First-principles data

| Formula | Space group | System | Functional | Remark | Result |
|---|---|---|---|---|---|
| 4H-SiC | P63mc | Sc on Si's site next to vanadium (V, which isn't a vacancy) on Si's site, in its lowest form at each charge | DFT-r2SCAN | not checked against measurements | relaxation volume for q = -1, E<sub>F</sub> at the VBM 13.5 Å3; trace of the relaxation volume tensor for q = -1, E<sub>F</sub> at the CBM 13.2 Å3; sensitivity of the defect formation energy to biaxial tensile strain in the (001) plane, charge state -1, electron chemical potential at the VBM -365 meV/%; strain sensitivity of the defect formation energy under [100] uniaxial tensile stress, signed minimum over orientations (q = -1, Fermi level at VBM) -166 meV/%; maximum strain derivative of the defect formation energy over orientations, uniaxial tension along [100], charge state -1, Fermi level at the VBM -115 meV/% |
| sapphire (Al<sub>2</sub>O<sub>3</sub>) | - | Ca-Cl pair (Ca<sub>Al</sub>–Cl<sub>O</sub>), ground-state configuration in each charge state | DFT-r2SCAN | not checked against measurements | relaxation volume for q = +1, E<sub>F</sub> at the VBM 22.9 Å3; trace of the relaxation volume tensor for q = +1, E<sub>F</sub> at the CBM 30.9 Å3 |
| beta-Ga2O3 | C2/m | Fe on Ga's site next to Ge on Ga's site, in its lowest form at each charge | DFT-HSE06 | not checked against measurements | relaxation volume for q = +1, E<sub>F</sub> at the VBM 0.9 Å3; trace of the relaxation volume tensor for q = +1, E<sub>F</sub> at the CBM 8.3 Å3 |
| m-HfO<sub>2</sub> | - | Nb-Y pair (Nb<sub>Hf</sub>–Y<sub>Hf</sub>), ground-state configuration in each charge state | DD-r²SCAN | not checked against measurements | relaxation volume for q = -1, E<sub>F</sub> at the VBM 6.4 Å3; trace of the relaxation volume tensor for q = -1, E<sub>F</sub> at the CBM 5.1 Å3 |
| hafnon (HfSiO<sub>4</sub>) | - | Co interstitial defect (Co<sub>i</sub>), most stable configuration on the diffusion path | DFT-PBEsol | a rival form or path lies close; not checked against measurements | Ω<sub>rel</sub> at q = 0 6.3 Å3 |
| TiAlN2 | I41/amd | He trapped at a vacancy of Ti, He next to 6 N, one Al atom moved from its own site to a site of Ti | DFT-r2SCAN | rough, from a coarse k-mesh | relaxation volume ΔV<sub>rel</sub> -1.6 Å3 |
| monoclinic ZrO2 | P21/c | Ti on Zr's site next to interstitial O, in its lowest form at each charge | DD-r²SCAN | not checked against measurements | Ω<sub>rel</sub> at q = 0 3.9 Å3; dE_f/dε for biaxial strain in the (001) plane, tension positive, q = 0 155 meV/%; ∂E<sub>form</sub>/∂ε for [100] uniaxial loading with free lateral relaxation, tensile strain positive, charge 0 -38 meV/% |
| diamond cubic Si | - | Ag-H pair (Ag<sub>Si</sub>–H<sub>i</sub>), ground-state configuration in each charge state | DFT-HSE06 | the spin is unsure | Ω<sub>rel</sub> at q = 0 14.2 Å3; dE_f/dε for biaxial strain in the (001) plane, tension positive, q = 0 -109 meV/%; strain derivative of the defect formation energy for uniaxial stress along [110] (tensile strain positive), charge state 0, minimum over defect orientations -71 meV/%; strain derivative of the defect formation energy for uniaxial stress along [110] (tensile strain positive), charge state 0, maximum over defect orientations -31 meV/% |
| sphalerite ZnTe | - | Zn monovacancy (V<sub>Zn</sub>), ground-state configuration in each charge state | DFT-HSE06 | not checked against measurements | relaxation volume for q = -1, E<sub>F</sub> at the VBM -16.1 Å3; trace of the relaxation volume tensor for q = -1, E<sub>F</sub> at the CBM -33.6 Å3; sensitivity of the defect formation energy to biaxial tensile strain in the (001) plane, charge state -1, electron chemical potential at the VBM 44 meV/%; strain sensitivity of the defect formation energy under [110] uniaxial tensile stress, signed minimum over orientations (q = -1, Fermi level at VBM) 5 meV/%; maximum strain derivative of the defect formation energy over orientations, uniaxial tension along [110], charge state -1, Fermi level at the VBM 38 meV/% |
| cubic BAs | F-43m, no. 216 | As-Be pair (As<sub>B</sub>–Be<sub>B</sub>), ground-state configuration in each charge state | DFT-r2SCAN | not checked against measurements | relaxation volume for q = +1, E<sub>F</sub> at the VBM 22.4 Å3; trace of the relaxation volume tensor for q = +1, E<sub>F</sub> at the CBM 21.2 Å3; minimum dE_f/dε over defect orientations for biaxial tensile strain in the (001) plane, q = +1, E<sub>F</sub> at the VBM -307 meV/%; biaxial strain coefficient of the defect formation energy ((001) plane, tensile positive), highest value over all orientations, charge state +1, Fermi energy at the valence-band edge -292 meV/%; strain sensitivity of the defect formation energy under [110] uniaxial tensile stress, signed minimum over orientations (q = +1, Fermi level at VBM) -153 meV/%; maximum strain derivative of the defect formation energy over orientations, uniaxial tension along [110], charge state +1, Fermi level at the VBM -136 meV/% |
| alpha-quartz SiO<sub>2</sub> | - | Au dopant on a Si site (Au<sub>Si</sub>), ground-state configuration in each charge state | DD-r²SCAN | depends on the cell's size; not checked against measurements | Ω<sub>rel</sub> at q = 0 30.9 Å3 |
| zinc-blende InP | F-43m, no. 216 | Ta dopant on an In site (Ta<sub>In</sub>), ground-state configuration in each charge state | DFT-r2SCAN | - | relaxation volume for q = +1, E<sub>F</sub> at the VBM -3.1 Å3; trace of the relaxation volume tensor for q = +1, E<sub>F</sub> at the CBM 10.6 Å3; minimum dE_f/dε over defect orientations for biaxial tensile strain in the (001) plane, q = +1, E<sub>F</sub> at the VBM 8 meV/%; biaxial strain coefficient of the defect formation energy ((001) plane, tensile positive), highest value over all orientations, charge state +1, Fermi energy at the valence-band edge 20 meV/%; strain sensitivity of the defect formation energy under [110] uniaxial tensile stress, signed minimum over orientations (q = +1, Fermi level at VBM) 4 meV/%; maximum strain derivative of the defect formation energy over orientations, uniaxial tension along [110], charge state +1, Fermi level at the VBM 10 meV/% |
| wurtzite GaN | P6<sub>3</sub>mc, no. 186 | Li-S pair (Li<sub>Ga</sub>–S<sub>N</sub>), ground-state configuration in each charge state | DFT-r2SCAN | not checked against measurements | Ω<sub>rel</sub> at q = 0 11.1 Å3; dE_f/dε for biaxial strain in the (001) plane, tension positive, q = 0 -223 meV/%; strain derivative of the defect formation energy for uniaxial stress along [100] (tensile strain positive), charge state 0, minimum over defect orientations -101 meV/%; strain derivative of the defect formation energy for uniaxial stress along [100] (tensile strain positive), charge state 0, maximum over defect orientations -63 meV/% |
| wurtzite AlN | P6<sub>3</sub>mc, no. 186 | Zn-Zn pair (Zn<sub>Al</sub>–Zn<sub>Al</sub>), ground-state configuration in each charge state | DFT-r2SCAN | not checked against measurements | relaxation volume for q = -1, E<sub>F</sub> at the VBM 6.9 Å3; trace of the relaxation volume tensor for q = -1, E<sub>F</sub> at the CBM 0.2 Å3; sensitivity of the defect formation energy to biaxial tensile strain in the (001) plane, charge state -1, electron chemical potential at the VBM -269 meV/%; strain sensitivity of the defect formation energy under [100] uniaxial tensile stress, signed minimum over orientations (q = -1, Fermi level at VBM) -101 meV/%; maximum strain derivative of the defect formation energy over orientations, uniaxial tension along [100], charge state -1, Fermi level at the VBM -93 meV/% |
| ordered Hf<sub>0.5</sub>Zr<sub>0.5</sub>O<sub>2</sub> | Pc, no. 7 | Al-Si pair (Al<sub>Hf</sub>–Si<sub>Hf</sub>), atomically ordered alloy, global-minimum geometry for each charge state q | DD-r²SCAN | not checked against measurements | relaxation volume for q = -1, E<sub>F</sub> at the VBM 1.1 Å3; trace of the relaxation volume tensor for q = -1, E<sub>F</sub> at the CBM -1.1 Å3; sensitivity of the defect formation energy to biaxial tensile strain in the (001) plane, charge state -1, electron chemical potential at the VBM -90 meV/%; dE_f/dε (uniaxial stress ∥ [100], tensile ε > 0, q = -1, E<sub>F</sub> = E<sub>VBM</sub>) -81 meV/% |
| W | Pm-3n, no. 223 | S interstitial defect (S<sub>i</sub>), S at its preferred site, with 5 W in its coordination shell | DFT-r2SCAN | rough, from a coarse k-mesh | relaxation volume ΔV<sub>rel</sub> 16.2 Å3 |